DFT results

DFT (r2SCAN) predicts that the Y-Mg-Zn-Al compound Y3Mg3ZnAl2 [No. 189] has an unscreened Drude ħω_p of 2.60 eV, a smallest eigenvalue of the unscreened plasma frequency tensor of 1.87 eV, a lowest bulk plasmon energy of 12.43 eV, a −ε1/ε2 at 633 nm of 0.28, a solar-weighted absorptance of an optically thick sample of 38 % and a daylight transmission at 10 nm thickness of 22 %. DFT (r2SCAN) predicts that La2Pt6GaB (lanthanum platinum gallium boride) [No. 107] has an unscreened Drude ħω_p of 3.57 eV, a lowest bulk plasmon energy of 13.16 eV, a −ε1/ε2 at 633 nm of 0.23, a solar-weighted absorptance of an optically thick sample of 41 %, a daylight transmission at 10 nm thickness of 21 % and a hyperbolic bandwidth of 0.00 eV. DFT (r2SCAN) predicts that the Y-Au-Al compound YAuAl [No. 189] has an unscreened Drude ħω_p of 3.58 eV, a smallest eigenvalue of the unscreened plasma frequency tensor of 2.93 eV, a lowest bulk plasmon energy of 13.41 eV, a −ε1/ε2 at 633 nm of 0.10, a solar-weighted absorptance of an optically thick sample of 45 % and a daylight transmission at 10 nm thickness of 26 %. DFT (r2SCAN) gives the Pt-Zn-In compound Pt2Zn3In2 [No. 194] an unscreened Drude ħω_p of 6.25 eV, a smallest eigenvalue of the unscreened plasma frequency tensor of 5.68 eV, a lowest bulk plasmon energy of 13.27 eV, a −ε1/ε2 at 633 nm of 1.3, a solar-weighted absorptance of an optically thick sample of 28 % and a daylight transmission at 10 nm thickness of 45 %. DFT (r2SCAN) gives the Pd-Ag-Au compound PdAg12Au3 [No. 123] an unscreened Drude ħω_p of 7.12 eV, a −ε1/ε2 at 633 nm of 3.7, a solar-weighted absorptance of an optically thick sample of 16 %, a daylight transmission at 10 nm thickness of 53 %, a hyperbolic bandwidth of 0.00 eV and an average interband ε₂ between 800 and 2500 nm of 21. DFT (r2SCAN) predicts that the Ba-Ag-Au compound Ba2Ag2Au3 [No. 63] has an unscreened Drude ħω_p of 2.91 eV, a smallest eigenvalue of the unscreened plasma frequency tensor of 2.52 eV, a lowest bulk plasmon energy of 7.12 eV, a −ε1/ε2 at 633 nm of 0.35, a solar-weighted absorptance of an optically thick sample of 44 % and a daylight transmission at 10 nm thickness of 37 %. DFT (r2SCAN) gives TiRhPdZn [I-4m2] an unscreened Drude ħω_p of 4.45 eV, a smallest eigenvalue of the unscreened plasma frequency tensor of 2.24 eV, a lowest bulk plasmon energy of 12.91 eV, a solar-weighted absorptance of an optically thick sample of 42 %, a daylight transmission at 10 nm thickness of 20 % and a hyperbolic bandwidth of 0.21 eV. DFT (r2SCAN) gives the Sc-Mg-Zr compound ScMgZr [No. 129] an unscreened Drude ħω_p of 2.98 eV, a smallest eigenvalue of the unscreened plasma frequency tensor of 1.99 eV, a lowest bulk plasmon energy of 13.85 eV, a −ε1/ε2 at 633 nm of 0.17, a solar-weighted absorptance of an optically thick sample of 39 % and a daylight transmission at 10 nm thickness of 21 %. DFT (r2SCAN) predicts that ZrRhGe [P-62m] has an unscreened Drude ħω_p of 2.70 eV, a smallest eigenvalue of the unscreened plasma frequency tensor of 2.30 eV, a lowest bulk plasmon energy of 18.59 eV, a solar-weighted absorptance of an optically thick sample of 48 %, a daylight transmission at 10 nm thickness of 21 % and a hyperbolic bandwidth of 0.00 eV. DFT (r2SCAN) predicts that the Sc-Hf-Co compound ScHfCo4 [No. 216] has an unscreened Drude ħω_p of 3.64 eV, a lowest bulk plasmon energy of 15.13 eV, a −ε1/ε2 at 633 nm of 0.19, a solar-weighted absorptance of an optically thick sample of 38 %, a daylight transmission at 10 nm thickness of 17 % and an average interband ε₂ between 800 and 2500 nm of 46. r²SCAN+rVV10 gives In2Hf3Se6 [C2/m] an unscreened Drude ħω_p of 2.95 eV, a smallest eigenvalue of the unscreened plasma frequency tensor of 1.01 eV, a lowest bulk plasmon energy of 1.23 eV, an extent of the optically clear region above the plasmon energy of 0.00 eV, a solar-weighted absorptance of an optically thick sample of 64 % and a daylight transmission at 10 nm thickness of 46 %. DFT (r2SCAN) gives the La-Mg-Ru-Ir compound La2Mg4RuIr [No. 38] an unscreened Drude ħω_p of 2.85 eV, a smallest eigenvalue of the unscreened plasma frequency tensor of 2.18 eV, a lowest bulk plasmon energy of 11.69 eV, a −ε1/ε2 at 633 nm of 0.01, a solar-weighted absorptance of an optically thick sample of 43 % and a daylight transmission at 10 nm thickness of 27 %.